According to BEEF-vdW on rescaled rev-vdW-DF2 geometries, one arsenic atom incorporated on the silicon sublattice of NiSi at 2.5 Å below the Ni/Si-terminated (111) face (axes b < a < c) (remark: the same calculation in rev-vdW-DF2 missed its lab check on pure metals) has a substitution energy (As taken from gaseous AsH3 minus 3/2 H2, Si returned to solid Si) of -0.01 eV and a segregation energy (from the like site 4.9 Å deep, negative if this site is favored) of 0.01 eV. At the rev-vdW-DF2 level, Mo in place of one Ir atom 4.4 Å below the Ir(111) surface (remark: this method missed its lab check on pure metals) shows a substitution energy (Mo taken from solid Mo, Ir returned to solid Ir) of -1.28 eV. At the r²SCAN+rVV10 on rescaled rev-vdW-DF2 geometries level, a substitutional Ni atom in the top layer of Pd(100) (remark: the same calculation in rev-vdW-DF2 missed its lab check on pure metals; magnetic, but relaxed without spin) shows a substitution energy (Ni taken from ferromagnetic solid Ni, Pd returned to solid Pd) of 0.49 eV. According to r²SCAN+rVV10 on rescaled rev-vdW-DF2 geometries, O in place of one Si atom in the top plane of the Si-terminated C54-TiSi2(111) surface (axes a < b < c, O relaxes off the site) (remark: the same calculation in rev-vdW-DF2 missed its lab check on pure metals; the clean surface is partly reconstructed) has a substitution energy (O taken from gaseous H2O minus H2, Si returned to solid Si) of -0.97 eV and a segregation energy (from the like site 4.4 Å deep, negative if this site is favored) of -2.58 eV. According to RPBE on rescaled rev-vdW-DF2 geometries, F in place of one Mo atom 2.4 Å below the Si-terminated hexagonal MoSi2(10-11) surface (F relaxes off the site) (remark: the same calculation in rev-vdW-DF2 missed its lab check on pure metals; metastable, as the impurity lies over 1 eV lower away from the site) has a substitution energy (F taken from gaseous HF minus ½ H2, Mo returned to solid Mo) of 3.35 eV and a segregation energy (from the like site 4.6 Å deep, negative if this site is favored) of -0.67 eV. At the r²SCAN+rVV10 on rescaled rev-vdW-DF2 geometries level, B substituting for one Si atom at a depth of 6.1 Å in Si-terminated CoSi2(111) (remark: the same calculation in rev-vdW-DF2 missed its lab check on pure metals; the thin clean slab is slightly more stable with its upper planes slid; a whole plane shifted sideways, so it may depend on the slab's size) shows a substitution energy (B taken from gaseous BH3 minus 3/2 H2, Si returned to solid Si) of 0.61 eV. At the r²SCAN+rVV10 on rescaled rev-vdW-DF2 geometries level, substitutional B at the Pt site 4.0 Å below the Si-terminated PtSi(011) surface (axes b < a < c, B relaxes off the site) (remark: the same calculation in rev-vdW-DF2 missed its lab check on pure metals) shows a substitution energy (B taken from gaseous BH3 minus 3/2 H2, Pt returned to solid Pt) of 1.62 eV. According to rev-vdW-DF2, P substituting for one Mo atom 2.3 Å beneath the stepped Mo(321) surface (remark: this method missed its lab check on pure metals) has a substitution energy (P taken from gaseous PH3 minus 3/2 H2, Mo returned to solid Mo) of -0.21 eV and a segregation energy (from the like site 4.0 Å deep, negative if this site is favored) of -0.05 eV. According to r²SCAN+rVV10 on rescaled rev-vdW-DF2 geometries, substitutional As at the Mo site 4.1 Å below the Si-terminated Mo3Si(110) surface (remark: the same calculation in rev-vdW-DF2 missed its lab check on pure metals) has a substitution energy (As taken from gaseous AsH3 minus 3/2 H2, Mo returned to solid Mo) of 1.32 eV. At the rev-vdW-DF2 level, Al in place of one Ni atom 2.1 Å below the Al/Ni-terminated NiAl(110) surface (remark: this method missed its lab check on pure metals) shows a substitution energy (Al taken from solid Al, Ni returned to ferromagnetic solid Ni) of 1.28 eV and a segregation energy (from the like site 4.2 Å deep, negative if this site is favored) of -0.45 eV. According to BEEF-vdW on rescaled rev-vdW-DF2 geometries, one sulfur atom incorporated on the scandium sublattice of Al3Sc at 4.9 Å below the Al/Sc-terminated (111) face (S relaxes off the site) (remark: the same calculation in rev-vdW-DF2 missed its lab check on pure metals) has a substitution energy (S taken from gaseous H2S minus H2, Sc returned to solid Sc) of 2.64 eV. At the rev-vdW-DF2 level, Ge in place of one Zr atom 1.1 Å below the Si-terminated ZrSi2(021) surface (axes c < a < b, Ge relaxes off the site) (remark: this method missed its lab check on pure metals; metastable, as a structure with a displaced host atom lies lower) shows a substitution energy (Ge taken from solid Ge, Zr returned to solid Zr) of 3.30 eV.